Simulation summary

Calculations on gaseous SeH(NCO) (name: hydrido(isocyanato)selenium) with B2GP-PLYP-D3(BJ)//ωB97X-D3(BJ) (remark: not checked against measurements) yield a vertical ionization energy of 9.24 eV, an adiabatic ionization energy of 9.09 eV, an adiabatic electron affinity of 1.55 eV and an anion vertical detachment energy of 3.55 eV.
Calculations on gaseous SO2Br2 (name: dibromodioxosulfur) with r2SCAN-D4//ωB97X-D3(BJ) (remark: not checked against measurements) yield a vertical ionization energy of 10.90 eV, an adiabatic ionization energy of 10.72 eV, a vertical electron affinity of 1.71 eV, an adiabatic electron affinity of 3.32 eV and an anion vertical detachment energy of 4.18 eV.
Calculations on gaseous MgMe(NH2) (name: amido(methyl)magnesium) with CCSD(T)//ωB97X-D3(BJ) (remark: not checked against measurements) yield a vertical ionization energy of 8.71 eV and an adiabatic ionization energy of 8.43 eV.
Calculations on gaseous ZnHEt (name: ethylhydridozinc) with r2SCAN-D4//ωB97X-D3(BJ) (remark: not checked against measurements) yield a vertical ionization energy of 9.14 eV and an adiabatic ionization energy of 8.60 eV.